First-principles data

Q: What does r2SCAN meta-GGA give for Y2Ta4Zn3C3 (C2/c)?
A: The shortest Ta–C bond length is 2.14 Å, the shortest Y–C bond length is 2.49 Å and the Zn–Zn nearest-neighbor distance is 2.79 Å.

Task: estimate the HSE06 hybrid DFT result for Li5PS4Cl2 (Amm2).
Answer: theoretical Eg^dir 3.96 eV and theoretical electronic band gap Eg with SOC included 3.87 eV